According to PBEsol, Y4CNS2 (P2/m) (remark: without LO-TO splitting) has a top zone-centre optical mode of 483 1/cm.